Task: estimate the an optimally tuned hybrid (PBE-based) result for OsSi2P4 (Cm, monoclinic).
Answer: tuned fraction of short-range exact exchange 9.4 % and quadratic spread of the Wannier function used to tune the functional 2.47 Å²

Task: estimate the an optimally tuned hybrid (PBE-based) result for Mg4W3TeO16 (P2).
Answer: tuned fraction of short-range exact exchange 29.5 % and quadratic spread of the Wannier function used to tune the functional 0.86 Å²

Task: estimate the an optimally tuned hybrid (PBE-based) result for Ba2LaAg5Se6 (C2/m).
Answer: tuned fraction of short-range exact exchange 35.2 % and quadratic spread of the Wannier function used to tune the functional 2.69 Å²

Q: What does an optimally tuned hybrid (PBE-based) give for LiSr3AlAs2Se2 (P2/m)?
A: The tuned fraction of short-range exact exchange is 30.2 % and the quadratic spread of the Wannier function used to tune the functional is 3.23 Å².

Task: estimate the an optimally tuned hybrid (PBE-based) result for BaHf(BO3)2 (R-3c).
Answer: tuned fraction of short-range exact exchange 32.8 % and quadratic spread of the Wannier function used to tune the functional 1.06 Å²

Q: What does an optimally tuned hybrid (PBE-based) give for Ca7PbSe6S2 (P4/mmm, tetragonal)?
A: The tuned fraction of short-range exact exchange is 30.7 % and the quadratic spread of the Wannier function used to tune the functional is 3.64 Å².

Task: estimate the an optimally tuned hybrid (PBE-based) result for silver bismuth sulphide (R-3m, rhombohedral).
Answer: tuned fraction of short-range exact exchange 17.7 % and quadratic spread of the Wannier function used to tune the functional 3.66 Å²

Q: What does an optimally tuned hybrid (PBE-based) give for BiScSnO6 (P42nm, tetragonal)?
A: The tuned fraction of short-range exact exchange is 22.5 % and the quadratic spread of the Wannier function used to tune the functional is 0.94 Å².